DFT results

trigonal HfSSe₅Sn₂ (space group P3m1), [11̄00] axis strained uniaxially by +1.5%
functional: r2SCAN+D3(BJ)
electron effective mass: 0.42 electron masses

monoclinic Al₂As₄In₄PSb (space group Cm)
functional: DFT (PBEsol)
remark: doubtful: the gap is so narrow that the bands may be inverted
electron effective mass: 0.03 electron masses

triclinic C₅H₉Br₄Hg₂NO₂ (space group P1)
functional: rVV10
remark: doubtful: the cell isn't fully relaxed
electron effective mass: 0.73 electron masses

K2NaGeOF5 (space group I4mm), +2.25% biaxial strain in the (110) plane, other dimensions held
functional: DFT (PBEsol)
electron effective mass: 0.56 electron masses

orthorhombic C₂Cl₃N (space group Cmc2₁), P = 3 GPa
functional: r2SCAN+D4
electron effective mass: 1.21 electron masses

tetragonal tungsten bronze K₀.₆Li₀.₄NbO₃ (space group P4/mbm), under biaxial strain of -1.5% in the (110) plane
functional: r2SCAN meta-GGA
electron effective mass: 0.55 electron masses

rhombohedral IPSr₂ (space group R3̄m)
functional: TASK
electron effective mass: 0.48 electron masses

triclinic C₄H₅BrN₂O (space group P1̄)
functional: TASK
remark: doubtful
electron effective mass: 3.87 electron masses

Rb3K2AgSb2 (space group R-3m)
functional: r2SCAN+SOC
electron effective mass: 0.20 electron masses

orthorhombic lutetium oxybromide (space group Pmmn)
functional: HLE17
electron effective mass: 1.40 electron masses

triclinic C₁₈H₁₀Cl₂O₂S₂ (space group P1̄), P = 3 GPa
functional: r2SCAN+D4
remark: doubtful
electron effective mass: 4.55 electron masses

triclinic C₇H₈O₂Te (space group P1̄), P = 4 GPa
functional: rVV10
electron effective mass: 1.49 electron masses